Simulation summary

When a pair made of Si substituting for Ga and Te substituting for P in GaP (gallium phosphide) (charge +1, spin 1/2, about C3v symmetry, nucleus: Ga with 4 P at 2.36 to 2.37 Å, 7.74 Å from the atom with the most spin, mean of 6 alike) is calculated with PBEsol on HSE06 geometries (remark: this charge is never the stable one), the net spin within the atom's Voronoi cell is 0.004 electrons.

When a pair made of Al substituting for Zr and La substituting for Zr in monoclinic zirconium dioxide (P21/c, no. 14) (charge -1, spin 1/2, about C1 symmetry, nucleus: La with 7 O at 2.24 to 2.52 Å, part of the defect, 2.5 Å from the atom with the most spin) is calculated with DD-PBE0 on HSE06 geometries (remark: this charge is never the stable one), the net spin within the atom's Voronoi cell is 0.013 electrons.

When a pair made of Ag substituting for Zn and Na substituting for Zn in ZnO (zinc oxide) (lowest-energy configuration for each charge state) is calculated with r²SCAN (remark: not checked against measurements), the P_min (q = -1, EF at VBM), lowest principal value of the elastic dipole tensor Pij (P > 0 for expansion) is 7.0 eV, the median eigenvalue of Pij for q = -1 and EF = Ev (positive = lattice expansion) is 9.2 eV and the largest principal value of the elastic dipole tensor in charge state -1 with the Fermi level at the VBM (positive for lattice expansion) is 11.6 eV.

We ran r2SCAN + harmonic transition-state theory on a normal Si-O bond near the interface of HfO2/SiO2 on Si0.75Ge0.25(001) strained to the lattice constant of Si (1.7 Å into the amorphous SiO2 from interface 1, the upper (001) face of Si0.75Ge0.25 against SiO2, total charge 0, reaction: among the atoms of Si-O + H2, a step that breaks Hf-H and H-H and forms O-H and Si-H) (remark: one path at one site in one model; a more direct path may be much lower; only H's modes are counted; no tunnelling; not checked against measurements) and found that its ratio of forward rate constants for H and D, kf(H)/kf(D), at 125 °C is 1.6, its ratio of forward rate constants for H and D, kf(H)/kf(D), at 400 °C is 1.8, its hydrogen/deuterium rate ratio of the back reaction at 125 °C is 3.3 and its hydrogen/deuterium rate ratio of the back reaction at 400 °C is 2.2.